When Ca2SeCl2 [No. 166] is calculated with r²SCAN+rVV10, the computed single-layer band gap is 3.78 eV and the computed minimum vertical band gap of the free-standing layer is 4.37 eV.
When the (100) surface of ZnMn2F6 [P42/mnm] (ending in 3 F over ZnMn2) is calculated with r²SCAN+U, the surface formation energy is 0.64 J/m2.
We ran r²SCAN with HSE06 band edges on C on O's site in WSb2O6 [P-1] (site 2i at 0.02 0.74 0.94, in the growth that favours it most) and found that its defect formation energy at the valence band maximum (q = +4) is -3.11 eV, its defect formation energy at the valence band maximum (q = +2) is 0.63 eV, its defect formation energy at the valence band maximum (q = -1) is 6.55 eV and its defect formation energy at the valence band maximum (q = -2) is 7.87 eV.
We ran r²SCAN with HSE06 band edges on F_O in γ-BiB3O6 (site 4e at 0.23 0.58 0.94) and found that its ZPL for capture of a valence-band hole (initial charge state 0) is 3.64 eV, its structural relaxation energy after a defect of charge 0 captures a hole is 1.19 eV, its average phonon energy ⟨ħω⟩ for hole trapping at a defect of charge 0 is 59 meV, its lower bound on the Huang–Rhys factor S for hole capture in charge state 0 is 20.1, its classical nonradiative hole-trapping barrier (defect charge 0 before capture) is 1.27 eV and its photoluminescence peak energy for radiative recombination of a valence-band hole with the defect in charge state 0 is 2.45 eV.
We ran r²SCAN with HSE06 band edges on F_O in SnB4O7 [No. 31] (site 2a at 0 0.77 0.34) and found that its unpaired electron count at charge +1 is 0.00, its unpaired electron count at charge 0 is 1 and its unpaired electron count at charge -1 is 0.00.
When a dilute Bi solute in hexagonal Mn3Sn [P63/mmc] is calculated with DFT (r2SCAN) (remark: it replaces Sn), the solution energy referenced to the solute chemical potential at saturation is 0.78 eV and the solute misfit volume is 6.3 Å³ per solute atom.
We ran DFT (r2SCAN) on CePd2As2 (101) [No. 139] (Ce-terminated, with Pd beneath and, on the other side, Pd-terminated, with As beneath) and found that its average surface formation energy is 0.97 J/m2 and its mean tensile surface stress averaged over in-plane directions is 1.5 N/m.
We ran r²SCAN+rVV10 on ZrNBr [No. 59] and found that its E_exf is 14.3 meV/Å², its energy of exfoliation is 35 meV/atom, its ionization potential of the 2D sheet is 6.71 eV, its E_vac − E_CBM (monolayer) is 4.48 eV and its single-layer thickness (outermost atoms, center to center) is 5.95 angstrom.